First-principles data

According to r²SCAN, hexagonal TaN (tantalum(III) nitride) (P-6m2) (structure type WC, shear plane (10-11), shear direction [-12-10], other σij = 0) has a bond distance r_Ta–N (bond with the largest elongation, shear strain 0%) of 2.226 angstrom, a bond distance r_Ta–N (bond with the largest elongation, shear strain 1.4%) of 2.240 angstrom, a bond distance r_Ta–N (bond with the largest elongation, shear strain 3.5%) of 2.263 angstrom, a bond distance r_Ta–N (bond with the largest elongation, shear strain 7%) of 2.308 angstrom, a bond distance r_Ta–N (bond with the largest elongation, shear strain 10.5%) of 2.364 angstrom and a bond distance r_Ta–N (bond with the largest elongation, shear strain 14%) of 2.435 angstrom.